Calculated properties

r2SCAN+rVV10 gives a neutral Te atom on Si's site in 2×1-reconstructed clean Si(001) surface at +3.0% biaxial in-plane strain (surface cell area 2.51 nm²) (remark: its electronic state is in doubt) a mean Te–host bond length at a layer-3 site between the dimer rows of 2.71 angstrom, an average Te bond length to host neighbours, layer 4 (between dimer rows) of 2.70 angstrom and an average Te–host bond length for Te in the sixth atomic layer of 2.66 angstrom.